Calculated properties

B2GP-PLYP-D3(BJ)//ωB97X-D3(BJ) run on SnF₃⁺ formation from gas-phase SnF₃I (e⁻ + SnF₃I → SnF₃⁺ + I + 2e⁻) (remark: not checked against measurements) finished: thermochemical threshold energy at 0 K = 12.68 eV
ωB97M-V//ωB97X-D3(BJ) run on gas-phase reaction e + C₂H₅Br → CH₂BrCH₂⁺ + H + 2e with rearrangement of the fragment ion, parent molecule: bromoethane finished: thermochemical threshold energy at 0 K = 11.79 eV
r2SCAN-D4//ωB97X-D3(BJ) run on Te(SiH₃)⁺ formation from gas-phase Te(SiH₃)Cl (e⁻ + Te(SiH₃)Cl → Te(SiH₃)⁺ + Cl + 2e⁻) (remark: not checked against measurements) finished: thermochemical threshold energy at 0 K = 11.03 eV
CCSD(T)//ωB97X-D3(BJ) run on gas-phase dissociative ionization e⁻ + TeH(NHMe) → Te(NHMe) + H⁺ + 2 e⁻ (remark: not checked against measurements) finished: thermochemical threshold energy at 0 K = 16.19 eV
r2SCAN-D4//ωB97X-D3(BJ) run on gas-phase ion-pair formation e⁻ + SnEt3Cl → SnEt2Cl⁻ + C2H5⁺ + e⁻ (remark: not checked against measurements) finished: thermochemical threshold energy at 0 K = 8.49 eV
r2SCAN-D4//ωB97X-D3(BJ) run on NSi₂H₆⁻ formation via Si atom loss upon electron attachment to gas-phase Si(NSi₂H₆) (remark: not checked against measurements) finished: thermochemical threshold energy at 0 K = 1.49 eV
B2GP-PLYP-D3(BJ)//ωB97X-D3(BJ) run on gas-phase dissociative ionization e⁻ + CuCp(OH) → CuCp⁺ + OH + 2 e⁻ (remark: not checked against measurements) finished: thermochemical threshold energy at 0 K = 9.76 eV
PBE0-D3(BJ)//ωB97X-D3(BJ) run on gas-phase ion-pair formation e⁻ + Si(NMe2)3(OMe) → Si(NMe2)2(OMe)⁺ + NMe2⁻ + e⁻ (remark: not checked against measurements) finished: thermochemical threshold energy at 0 K = 9.04 eV
PBE0-D3(BJ)//ωB97X-D3(BJ) run on the gas-phase dissociative electron attachment e⁻ + Se(NMe2)(OH) → Se(NMe2) + OH⁻ (remark: not checked against measurements) finished: thermochemical threshold energy at 0 K = 0.91 eV
PBE0-D3(BJ)//ωB97X-D3(BJ) run on gas-phase dissociative ionization e⁻ + Ni(CO)3(py) → Ni(CO)2(py) + CO⁺ + 2 e⁻, py: pyridine (remark: not checked against measurements) finished: thermochemical threshold energy at 0 K = 15.08 eV
B2GP-PLYP-D3(BJ)//ωB97X-D3(BJ) run on gas-phase dissociative electron attachment e⁻ + SiF(NMe2) → Si(NMe2) + F⁻ (remark: not checked against measurements) finished: thermochemical threshold energy at 0 K = 2.92 eV
PBE0-D3(BJ)//ωB97X-D3(BJ) run on gas-phase dissociative ionization e⁻ + GaMeI → GaI + CH3⁺ + 2 e⁻ (remark: not checked against measurements) finished: thermochemical threshold energy at 0 K = 10.98 eV
PBE0-D3(BJ)//ωB97X-D3(BJ) run on gas-phase ion-pair formation e⁻ + IrCp → Ir⁻ + Cp⁺ + e⁻ (remark: not checked against measurements) finished: thermochemical threshold energy at 0 K = 9.74 eV
B2GP-PLYP-D3(BJ)//ωB97X-D3(BJ) run on reaction Co(CO)₂(NO)(N₂)(g) + e⁻ → Co(CO)₂(N₂)(g) + NO⁻(g) (remark: not checked against measurements; spin-contaminated) finished: thermochemical threshold energy at 0 K = 1.82 eV
PBE0-D3(BJ)//ωB97X-D3(BJ) run on the gas-phase dissociative electron attachment e⁻ + Hdmap → (CH3)2NCH2C(CH3)OH + H⁻, parent molecule: 1-dimethylamino-2-propanol (remark: not checked against measurements) finished: thermochemical threshold energy at 0 K = 3.09 eV
ωB97M-V//ωB97X-D3(BJ) run on gas-phase ion-pair formation e⁻ + BMe2(OEt) → BMe(OEt)⁺ + CH3⁻ + e⁻ (remark: not checked against measurements) finished: thermochemical threshold energy at 0 K = 9.81 eV
PBE0-D3(BJ)//ωB97X-D3(BJ) run on gas-phase negative ion formation via e⁻ + MoCl₄I → MoCl₄ + I⁻ (remark: not checked against measurements) finished: thermochemical threshold energy at 0 K = -2.28 eV
ωB97M-V//ωB97X-D3(BJ) run on gas-phase dissociative ionization e⁻ + PhNO2 → Ph⁺ + NO2 + 2 e⁻, parent molecule: nitrobenzene finished: thermochemical threshold energy at 0 K = 11.25 eV
B2GP-PLYP-D3(BJ)//ωB97X-D3(BJ) run on the gas-phase dissociative electron attachment e⁻ + dmap → (CH3)2NCH2C(O)CH3 + H⁻, parent molecule: 1-dimethylamino-2-propoxyl radical (remark: not checked against measurements) finished: thermochemical threshold energy at 0 K = -0.05 eV
B2GP-PLYP-D3(BJ)//ωB97X-D3(BJ) run on ion-pair production in the gas phase (e + WCl₂Br → WClBr⁺ + Cl⁻ + e) (remark: not checked against measurements) finished: thermochemical threshold energy at 0 K = 8.82 eV
CCSD(T)//ωB97X-D3(BJ) run on gas-phase ion-pair formation e⁻ + InMe(NCO) → In(NCO)⁻ + CH3⁺ + e⁻ (remark: not checked against measurements) finished: thermochemical threshold energy at 0 K = 9.75 eV
PBE0-D3(BJ)//ωB97X-D3(BJ) run on gas-phase dissociative ionization e⁻ + Hacnac → CH3NHC(CH2)CHC(O)CH3 + H⁺ + 2 e⁻, parent molecule: 4-methylamino-3-penten-2-one finished: thermochemical threshold energy at 0 K = 17.37 eV
B2GP-PLYP-D3(BJ)//ωB97X-D3(BJ) run on gas-phase dissociative ionization e⁻ + Ir(Me-amd)(CO)2 → Ir(Me-amd)(CO) + CO⁺ + 2 e⁻, Me-amd: N,N'-dimethylacetamidinato (remark: not checked against measurements) finished: thermochemical threshold energy at 0 K = 17.02 eV
PBE0-D3(BJ)//ωB97X-D3(BJ) run on ion-pair dissociation of gaseous GaH into Ga⁺ and H⁻ by electron impact (remark: not checked against measurements) finished: thermochemical threshold energy at 0 K = 8.14 eV